1. Ag3ZrBr7 (space group Cm, #8): r2SCAN+rVV10 mean electron mass 1.30 m_e